O solute at an asymmetric (8 -9 1 5)/(4 -3 -1 -15) boundary (θ = 86°) in HCP Ru, lowest arrangement found, 7.72 solute atoms per nm²
functional: GGA-PBEsol
remark: not checked against measurements; the solute changed the boundary's structure; a lower structure may exist
mean solute segregation energy relative to the most stable bulk Ru site (negative for binding): -2.78 eV